{"compound": "O vacancy with added Cl near the amorphous La2O3/amorphous SiO2 interface", "system": "in the amorphous La2O3, 0.5 Å away from interface 1", "method": "TASK", "remark": "one site in one model; includes a wider rearrangement of the stack; its depth differs with its charge; the same calculation in HSE06 missed its lab check", "ε(+1/-1) − E_VBM, a-La2O3 [eV]": 2.64}